DFT results

Ca$_{3}$Pd$_{4}$Sn$_{4}$ [Immm, No. 71]
functional: r2SCAN meta-GGA
unscreened plasma energy of free electrons: 4.62 eV
least unscreened plasma energy over polarisations: 3.08 eV
lowest plasmon: 11.24 eV
plasmonic quality −ε1/ε2 at 633 nm: 0.79
sunlight absorbed by an opaque piece: 37 %
daylight through a 10 nm film: 47 %

Ni2CrTi3(PO4)6 [R3]
functional: r2SCAN+U
elastic constant (C11): 256 GPa
elastic constant (C12): 117 GPa
elastic constant (C13): 92.9 GPa
elastic constant (C33): 206 GPa
elastic constant (C44): 60.6 GPa
elastic constant (C14): -3.5 GPa